Calculated properties

When BaPdP(100) [I4₁md, No. 109] (4.4 Å thin film) is calculated with HSE06 hybrid DFT, the calculated band-gap energy is 0.00 eV.

When Ti₄InGeC₂(11-20) [P-6m2, No. 187] (6.2 Å thin film) is calculated with DFT (PBEsol), the work function Φ is 3.43 eV.

We ran PET-OMAD-S (machine-learned potential) on Nb3IrPt2 [P4/mmm] and found that its elastic stiffness c44 is 138.6 GPa, its Poisson's ratio (Voigt–Reuss–Hill average) is 0.294, its longitudinal wave speed c_L in a polycrystal is 4.983 km s⁻¹, its polycrystalline shear wave velocity is 2.691 km s⁻¹ and its Debye temperature from elastic wave velocities is 356.8 K.

We ran AM05 on Pb₄S₂SeTe [R-3m, No. 166] (remark: doubtful: it includes the strain energy of another functional's geometry) and found that its heat of formation is -0.53 eV per atom.

We ran DFT (PBEsol) on Ti2Rh [Cmcm] and found that its density of states N(E) averaged over approximately E_F ± 0.2 eV is 0.908 states/eV per atom.

We ran sX-LDA on CsHSe(11-20) [R3m, No. 160] (11.2 Å thin film) and found that its calculated smallest direct gap is 3.225 eV.

We ran r²SCAN+SOC on the (110) surface of Ta5W3 [P4/mmm] (9.1 Å film) and found that its work function Φ is 4.87 eV.

When Sb substituting for Al in chalcopyrite CuAlS2 [I-42d] (1 in 8) is calculated with r2SCAN meta-GGA, the substitution energy is 3.98 eV.